Relaxed structures from a DFT study of Ga on As's site at the Ga core of the Lomer edge dislocation in GaAs (F-43m)

They can include metastable forms and reference structures, such as a clean host or a free molecule. Learned potentials proposed many of the starting structures, and made any amorphous part.

The defect in the dipole's cell (As279Ga281, charge -2), relaxed in r2SCAN:
560
Lattice="19.9079 -20.1493 -2.0116 19.9108 20.1493 1.9971 0 0 16.0337" pbc="T T T"
Ga 19.951 -18.004 -0.011
As 22.048 -16.577 -0.011
As 18.08 -16.503 -0.007
Ga 24.435 -12.302 -0.014
Ga 20.447 -12.248 -0.009
Ga 16.546 -12.14 -0.007
Ga 12.63 -11.978 -0.005
As 26.515 -10.904 -0.012
As 18.534 -10.754 -0.007
As 22.461 -10.815 -0.01
As 10.615 -10.672 -0.004
As 14.637 -10.676 -0.006
Ga 8.623 -6.665 -0.003
Ga 12.593 -6.66 -0.005
Ga 16.496 -6.558 -0.006
Ga 20.37 -6.473 -0.008
Ga 24.386 -6.472 -0.01
Ga 28.479 -6.393 -0.011
Ga 32.574 -6.39 -0.012
As 10.605 -5.349 -0.005
As 6.722 -5.213 -0.003
As 14.502 -5.215 -0.005
As 18.356 -5.033 -0.007
As 22.323 -5.028 -0.009
As 26.364 -4.981 -0.009
As 34.684 -4.977 -0.013
As 30.525 -4.871 -0.011
Ga 9.463 -1.257 -0.007
Ga 11.894 -1.242 -0.005
Ga 5.612 -0.814 -0.001
Ga 15.678 -0.807 -0.006
Ga 1.535 -0.735 0
Ga 19.695 -0.738 -0.008
Ga 23.733 -0.698 -0.008
Ga 37.313 -0.695 -0.015
Ga 27.805 -0.626 -0.011
Ga 33.242 -0.625 -0.012
As 19.552 -19.405 1.995
Ga 18.299 -15.089 1.996
Ga 22.261 -15.149 1.99
As 20.336 -13.67 1.996
As 24.347 -13.745 1.995
As 16.477 -13.518 1.998
Ga 18.532 -9.358 1.996
Ga 22.46 -9.368 1.994
Ga 26.505 -9.412 1.991
Ga 10.613 -9.327 1.999
Ga 14.625 -9.328 1.997
As 8.604 -8.012 1.999
As 12.621 -8.01 1.996
As 16.578 -7.93 1.998
As 20.473 -7.899 1.995
As 24.471 -7.934 1.994
As 28.509 -7.891 1.993
Ga 10.6 -4.01 1.996
Ga 14.39 -3.858 2.005
Ga 6.818 -3.842 1.999
Ga 18.159 -3.618 1.997
Ga 22.134 -3.595 1.995
Ga 26.229 -3.521 1.995
Ga 34.821 -3.518 1.991
Ga 30.526 -3.371 1.993
As 8.769 -2.486 2.001
As 12.441 -2.512 2.015
As 5.077 -2.217 1.992
As 16.11 -2.205 1.997
As 20.051 -2.145 1.997
As 24.062 -2.119 1.997
As 36.983 -2.117 1.989
As 28.222 -2.019 1.994
As 32.825 -2.019 1.992
Ga 8.253 1.818 1.968
Ga 13.043 1.938 2.006
Ga 4.063 2.083 1.986
Ga 17.183 2.104 1.997
Ga 21.195 2.148 1.997
Ga 25.118 2.211 1.995
Ga 35.935 2.211 1.99
Ga 28.791 2.675 1.995
Ga 32.26 2.675 1.991
As 10.665 3.118 2.021
As 6.267 3.418 2.008
As 15.005 3.47 2
As 19.104 3.585 1.999
As 23.064 3.649 1.996
As 26.769 3.931 1.995
As 34.282 3.931 1.991
As 30.526 4.273 1.993
Ga 8.607 7.692 1.995
Ga 12.644 7.718 2.001
Ga 16.713 7.864 1.999
Ga 20.699 7.908 1.997
Ga 24.596 8.01 1.996
Ga 28.511 8.171 1.994
As 10.618 9.23 2
As 14.638 9.264 2.001
As 18.686 9.341 1.998
As 22.61 9.399 1.996
As 26.504 9.473 1.995
Ga 24.638 13.596 1.995
Ga 16.759 13.686 1.999
Ga 20.769 13.677 1.997
As 18.817 15.125 1.998
As 22.774 15.114 1.996
Ga 19.95 -18.004 3.999
As 22.044 -16.568 3.998
As 18.08 -16.501 4.001
Ga 24.431 -12.291 3.996
Ga 20.445 -12.247 4
Ga 16.545 -12.14 4.001
Ga 12.63 -11.978 4.003
As 26.512 -10.898 3.997
As 18.533 -10.753 4.001
As 22.456 -10.809 4
As 10.615 -10.671 4.003
As 14.637 -10.676 4.001
Ga 8.627 -6.668 4.003
Ga 12.594 -6.666 3.999
Ga 16.5 -6.562 4.004
Ga 20.371 -6.473 4
Ga 24.387 -6.472 3.998
Ga 28.478 -6.393 3.997
Ga 32.573 -6.39 3.997
As 10.609 -5.354 3.999
As 6.723 -5.218 4.001
As 14.506 -5.223 4.006
As 18.356 -5.034 4.001
As 22.323 -5.028 4
As 26.364 -4.98 3.999
As 34.684 -4.978 3.995
As 30.524 -4.871 3.997
Ga 9.378 -1.221 4.018
Ga 11.817 -1.221 4.009
Ga 5.546 -0.834 3.999
Ga 15.672 -0.813 4.003
Ga 1.541 -0.742 4.005
Ga 19.691 -0.738 4.001
Ga 23.732 -0.698 4.001
Ga 37.32 -0.696 3.993
Ga 27.805 -0.626 3.998
Ga 33.245 -0.625 3.996
As 7.729 0.54 4.03
As 13.48 0.536 4.001
As 3.674 0.691 4.004
As 17.555 0.698 4.001
As 21.588 0.746 4.002
As 25.616 0.829 4
As 35.435 0.829 3.995
As 29.28 1.337 3.999
As 31.77 1.337 3.995
Ga 10.649 4.638 4.003
Ga 6.398 4.886 3.988
Ga 14.838 4.913 4.004
Ga 18.888 5.01 4.003
Ga 22.845 5.062 4
Ga 26.68 5.304 3.999
Ga 34.373 5.304 3.995
Ga 30.527 5.573 3.997
As 8.587 6.194 4.003
As 12.669 6.227 4.013
As 16.802 6.412 4.005
As 20.811 6.486 4.001
As 24.666 6.633 4
As 28.517 6.836 3.998
As 32.535 6.836 3.996
Ga 10.619 10.736 4.003
Ga 14.644 10.752 4.005
Ga 18.682 10.787 4.002
Ga 22.609 10.795 4
Ga 26.513 10.821 3.998
As 16.674 12.224 4.003
As 24.562 12.221 3.998
As 12.633 12.262 4.004
As 20.666 12.25 4.001
Ga 22.97 16.518 4.013
Ga 19.007 16.559 4.002
As 21.083 18 3.999
As 19.552 -19.403 6.005
Ga 18.298 -15.089 6.006
Ga 22.258 -15.147 6.004
As 20.334 -13.668 6.005
As 24.344 -13.74 6.003
As 16.476 -13.517 6.006
Ga 18.533 -9.359 6.006
Ga 22.458 -9.364 6.004
Ga 26.504 -9.409 6.002
Ga 10.614 -9.328 6.007
Ga 14.625 -9.329 6.005
As 8.605 -8.013 6.008
As 12.623 -8.012 6.004
As 16.579 -7.932 6.008
As 20.472 -7.897 6.005
As 24.47 -7.933 6.003
As 28.509 -7.889 6.002
Ga 10.615 -4.03 6.01
Ga 6.837 -3.863 6.01
Ga 14.384 -3.856 6.008
Ga 18.16 -3.62 6.005
Ga 22.134 -3.595 6.004
Ga 26.229 -3.522 6.004
Ga 34.823 -3.518 5.999
Ga 30.526 -3.371 6.001
As 8.789 -2.521 6.011
As 12.435 -2.508 6.007
As 5.11 -2.219 6.011
As 16.11 -2.209 6.006
As 20.05 -2.146 6.005
As 24.062 -2.119 6.005
As 36.988 -2.117 5.998
As 28.222 -2.019 6.002
As 32.827 -2.018 6.001
Ga 8.169 1.893 6.021
Ga 13.04 1.915 6.007
Ga 4.054 2.091 6.008
Ga 17.177 2.102 6.005
Ga 21.192 2.148 6.006
Ga 25.117 2.211 6.004
Ga 35.935 2.211 5.999
Ga 28.791 2.675 6.003
Ga 32.26 2.675 5.999
As 10.619 3.106 6.007
As 6.238 3.465 6.011
As 14.991 3.467 6.007
As 19.098 3.584 6.007
As 23.061 3.649 6.004
As 26.769 3.931 6.003
As 34.282 3.931 6
As 30.525 4.273 6.001
Ga 8.603 7.701 6.004
Ga 12.644 7.724 6.012
Ga 16.712 7.865 6.008
Ga 20.698 7.907 6.005
Ga 24.596 8.01 6.004
Ga 28.511 8.171 6.002
As 10.617 9.234 6.009
As 14.639 9.267 6.012
As 18.686 9.341 6.006
As 22.61 9.399 6.004
As 26.504 9.473 6.002
Ga 24.64 13.591 6.003
Ga 16.758 13.686 6.007
Ga 20.763 13.67 6.01
As 18.817 15.124 6.006
As 22.77 15.102 6.011
Ga 19.95 -18.003 8.011
As 22.044 -16.568 8.009
As 18.08 -16.501 8.01
Ga 24.431 -12.292 8.01
Ga 20.446 -12.248 8.011
Ga 16.545 -12.139 8.01
Ga 12.63 -11.977 8.012
As 26.513 -10.898 8.007
As 18.534 -10.754 8.01
As 22.457 -10.81 8.008
As 10.615 -10.67 8.013
As 14.636 -10.675 8.011
Ga 8.631 -6.673 8.014
Ga 12.6 -6.674 8.012
Ga 16.498 -6.559 8.011
Ga 20.371 -6.474 8.01
Ga 24.387 -6.472 8.008
Ga 28.478 -6.393 8.007
Ga 32.573 -6.39 8.006
As 10.617 -5.365 8.012
As 6.724 -5.226 8.014
As 14.503 -5.22 8.012
As 18.357 -5.034 8.01
As 22.323 -5.028 8.009
As 26.364 -4.98 8.008
As 34.686 -4.977 8.004
As 30.525 -4.871 8.006
Ga 9.388 -1.239 8.012
Ga 11.825 -1.234 8.012
Ga 5.543 -0.831 8.016
Ga 15.673 -0.816 8.011
Ga 1.539 -0.742 8.017
Ga 19.691 -0.739 8.009
Ga 23.732 -0.698 8.009
Ga 37.32 -0.696 8.002
Ga 27.805 -0.626 8.006
Ga 33.246 -0.625 8.005
As 7.737 0.521 8.015
As 13.478 0.532 8.011
As 3.673 0.693 8.017
As 17.553 0.697 8.009
As 21.587 0.746 8.01
As 25.616 0.829 8.008
As 35.436 0.83 8.004
As 29.281 1.337 8.007
As 31.77 1.338 8.004
Ga 10.623 4.624 8.013
Ga 6.399 4.903 8.015
Ga 14.83 4.91 8.011
Ga 18.884 5.009 8.011
Ga 22.843 5.062 8.008
Ga 26.679 5.304 8.007
Ga 34.373 5.304 8.004
Ga 30.526 5.574 8.005
As 8.583 6.203 8.014
As 12.655 6.215 8.012
As 16.797 6.41 8.011
As 20.809 6.485 8.009
As 24.665 6.632 8.008
As 28.517 6.836 8.006
As 32.535 6.837 8.005
Ga 10.617 10.738 8.013
Ga 14.646 10.757 8.013
Ga 18.681 10.785 8.012
Ga 22.61 10.792 8.008
Ga 26.514 10.819 8.007
As 16.676 12.226 8.011
As 20.665 12.246 8.012
As 24.563 12.218 8.006
As 12.633 12.263 8.013
Ga 22.975 16.521 8.01
Ga 19.009 16.557 8.01
As 21.09 18.002 8.009
As 19.552 -19.405 10.014
Ga 18.299 -15.089 10.015
Ga 22.261 -15.149 10.018
As 20.336 -13.67 10.015
As 24.348 -13.746 10.011
As 16.476 -13.517 10.015
Ga 18.533 -9.36 10.014
Ga 22.46 -9.368 10.015
Ga 26.505 -9.412 10.013
Ga 10.614 -9.328 10.018
Ga 14.626 -9.33 10.017
As 8.605 -8.013 10.019
As 12.623 -8.012 10.019
As 16.58 -7.932 10.014
As 20.474 -7.899 10.014
As 24.471 -7.934 10.013
As 28.509 -7.891 10.011
Ga 10.615 -4.03 10.015
Ga 6.837 -3.863 10.017
Ga 14.384 -3.856 10.016
Ga 18.16 -3.62 10.014
Ga 22.134 -3.595 10.012
Ga 26.229 -3.521 10.012
Ga 34.823 -3.519 10.008
Ga 30.526 -3.372 10.01
As 8.79 -2.521 10.013
As 12.435 -2.508 10.018
As 5.11 -2.219 10.021
As 16.11 -2.209 10.015
As 20.05 -2.145 10.014
As 24.062 -2.119 10.014
As 36.988 -2.117 10.007
As 28.222 -2.019 10.011
As 32.827 -2.018 10.009
Ga 8.17 1.892 10.008
Ga 13.041 1.915 10.015
Ga 4.054 2.091 10.025
Ga 17.177 2.102 10.014
Ga 21.192 2.148 10.014
Ga 25.117 2.211 10.012
Ga 35.935 2.212 10.008
Ga 28.791 2.675 10.012
Ga 32.26 2.676 10.008
As 10.62 3.106 10.018
As 6.238 3.464 10.019
As 14.992 3.467 10.015
As 19.098 3.585 10.015
As 23.061 3.649 10.013
As 26.769 3.931 10.012
As 34.282 3.932 10.008
As 30.525 4.274 10.01
Ga 8.603 7.7 10.023
Ga 12.644 7.724 10.013
Ga 16.711 7.863 10.015
Ga 20.699 7.907 10.013
Ga 24.597 8.01 10.012
Ga 28.512 8.171 10.01
As 10.617 9.234 10.017
As 14.639 9.267 10.013
As 18.684 9.338 10.014
As 22.61 9.398 10.012
As 26.505 9.472 10.011
Ga 24.64 13.586 10.012
Ga 16.759 13.686 10.016
Ga 20.767 13.674 10.014
As 18.819 15.125 10.015
As 22.779 15.108 10.013
Ga 19.951 -18.004 12.02
As 22.049 -16.577 12.018
As 18.08 -16.503 12.018
Ga 24.435 -12.302 12.02
Ga 20.447 -12.248 12.019
Ga 16.546 -12.14 12.02
Ga 12.63 -11.978 12.021
As 26.515 -10.904 12.016
As 18.534 -10.753 12.019
As 22.461 -10.815 12.018
As 10.615 -10.671 12.022
As 14.637 -10.676 12.021
Ga 8.627 -6.668 12.023
Ga 12.594 -6.667 12.024
Ga 16.5 -6.562 12.018
Ga 20.371 -6.474 12.018
Ga 24.387 -6.472 12.016
Ga 28.479 -6.394 12.015
Ga 32.573 -6.391 12.014
As 10.609 -5.355 12.025
As 6.723 -5.218 12.026
As 14.506 -5.223 12.017
As 18.357 -5.034 12.019
As 22.324 -5.028 12.017
As 26.364 -4.981 12.017
As 34.684 -4.978 12.012
As 30.525 -4.872 12.014
Ga 9.377 -1.222 12.006
Ga 11.817 -1.221 12.015
Ga 5.547 -0.834 12.032
Ga 15.672 -0.813 12.018
Ga 1.541 -0.742 12.029
Ga 19.691 -0.738 12.017
Ga 23.732 -0.698 12.018
Ga 37.32 -0.696 12.012
Ga 27.805 -0.626 12.015
Ga 33.245 -0.625 12.013
As 7.73 0.54 11.999
As 13.48 0.536 12.021
As 3.674 0.691 12.029
As 17.555 0.698 12.018
As 21.588 0.746 12.018
As 25.616 0.829 12.016
As 35.435 0.83 12.012
As 29.28 1.337 12.016
As 31.77 1.338 12.012
Ga 10.649 4.638 12.021
Ga 6.399 4.885 12.043
Ga 14.838 4.913 12.019
Ga 18.888 5.009 12.019
Ga 22.845 5.062 12.017
Ga 26.68 5.305 12.016
Ga 34.373 5.305 12.013
Ga 30.527 5.574 12.014
As 8.587 6.194 12.024
As 12.669 6.227 12.012
As 16.802 6.412 12.019
As 20.811 6.485 12.017
As 24.666 6.633 12.017
As 28.518 6.837 12.015
As 32.535 6.837 12.013
Ga 10.619 10.736 12.023
Ga 14.644 10.751 12.02
Ga 18.68 10.784 12.017
Ga 22.609 10.792 12.017
Ga 26.514 10.818 12.016
As 16.674 12.223 12.019
As 20.664 12.246 12.015
As 24.563 12.217 12.017
As 12.633 12.261 12.021
Ga 22.975 16.521 12.017
Ga 19.009 16.557 12.02
As 21.09 18.002 12.019
As 19.54 -19.407 14.021
Ga 22.263 -15.151 14.02
Ga 18.3 -15.09 14.022
As 24.359 -13.761 14.02
As 20.338 -13.671 14.022
As 16.478 -13.518 14.023
Ga 18.532 -9.359 14.023
Ga 22.46 -9.368 14.021
Ga 26.505 -9.413 14.019
Ga 10.613 -9.327 14.026
Ga 14.625 -9.328 14.025
As 8.604 -8.012 14.028
As 12.622 -8.01 14.027
As 16.579 -7.93 14.024
As 20.474 -7.899 14.022
As 24.471 -7.934 14.02
As 28.51 -7.891 14.019
Ga 10.6 -4.011 14.028
Ga 14.39 -3.858 14.018
Ga 6.817 -3.843 14.027
Ga 18.16 -3.618 14.023
Ga 22.134 -3.595 14.02
Ga 26.229 -3.521 14.021
Ga 34.821 -3.518 14.016
Ga 30.526 -3.371 14.018
As 8.769 -2.489 14.021
As 12.441 -2.512 14.009
As 5.077 -2.217 14.039
As 16.111 -2.205 14.024
As 20.051 -2.145 14.022
As 24.062 -2.119 14.022
As 36.983 -2.118 14.015
As 28.222 -2.019 14.019
As 32.825 -2.019 14.017
Ga 13.044 1.938 14.016
Ga 4.064 2.082 14.047
Ga 17.183 2.104 14.021
Ga 21.195 2.148 14.022
Ga 25.118 2.211 14.02
Ga 35.935 2.211 14.017
Ga 28.791 2.676 14.02
Ga 32.26 2.675 14.017
As 10.666 3.119 14.004
As 6.269 3.415 14.023
As 15.006 3.47 14.022
As 19.104 3.585 14.023
As 23.064 3.649 14.021
As 26.769 3.932 14.02
As 34.282 3.931 14.016
As 30.526 4.273 14.018
Ga 8.607 7.691 14.032
Ga 12.644 7.718 14.025
Ga 16.713 7.864 14.024
Ga 20.699 7.907 14.022
Ga 24.597 8.01 14.021
Ga 28.511 8.171 14.02
As 10.618 9.23 14.026
As 14.638 9.264 14.025
As 18.686 9.341 14.023
As 22.61 9.399 14.022
As 26.504 9.473 14.021
Ga 24.639 13.591 14.02
Ga 16.757 13.685 14.023
Ga 20.763 13.669 14.018
As 18.816 15.123 14.023
As 22.77 15.102 14.015
Ga 8.259 1.817 14.063
Ga 7.713 0.519 16.032
As 13.497 0.558 16.028
As 3.667 0.657 16.033
As 17.562 0.7 16.026
As 21.591 0.747 16.027
As 25.617 0.829 16.025
As 35.429 0.83 16.02
As 29.279 1.338 16.024
As 31.768 1.337 16.021
Ga 10.652 4.616 16.03
Ga 6.405 4.853 16.032
Ga 14.84 4.912 16.028
Ga 18.889 5.009 16.028
Ga 22.845 5.062 16.025
Ga 26.68 5.304 16.024
Ga 34.374 5.304 16.021
Ga 30.527 5.573 16.023
As 8.59 6.18 16.03
As 12.667 6.218 16.029
As 16.803 6.412 16.029
As 20.812 6.486 16.026
As 24.666 6.633 16.025
As 28.518 6.836 16.023
As 32.536 6.836 16.022
Ga 10.62 10.735 16.03
Ga 14.644 10.752 16.029
Ga 18.683 10.787 16.027
Ga 22.609 10.795 16.026
Ga 26.513 10.821 16.025
As 16.675 12.224 16.028
As 24.562 12.221 16.026
As 12.633 12.262 16.03
As 20.666 12.25 16.027
Ga 22.97 16.518 16.013
Ga 19.007 16.559 16.027
As 21.083 18 16.028
